Computed values

HSE06 ΔSCF on r2SCAN+rVV10 geometries run on H–Si(100)(2×1) with one Si–H bond per dimer atom, surface Si atom (bonded to H and 2 Si, and to O of the adsorbate; 0.1 Å above the adsorbate-free surface's top heavy atom) beside reacted EtCOOH (inserted into a surface Si-Si bond), coverage 0.85 per nm² (remark: other products may be lower) finished: core-level Si 2p3/2 binding energy (from the vacuum level of the adsorbate-free surface, calibrated to one measured line) = 105.04 eV, core-level Si 2p3/2 binding-energy shift (relative to the substrate's own line) = 1.13 eV
HSE06 ΔSCF on r2SCAN+rVV10 geometries run on amorphous SiO2 with a surface OH density of 4.1 nm⁻², Si atom (in Cl2HSi; bonded to H and 2 Cl, and to O of the surface) of the adsorbed product of the step O-H* + SiHCl3 → O-SiHCl2* + HCl, coverage 0.69 per nm² (remark: its lab check passed, but had no case like this; one small patch, and a learned potential made the glass; the surface is metastable, as it has a lower form; the product may have lower forms) finished: core-level Si 2p3/2 binding energy (from the vacuum level of the adsorbate-free surface, calibrated to one measured line) = 109.12 eV, core-level Si 2p3/2 binding-energy shift (relative to the substrate's own line) = 0.21 eV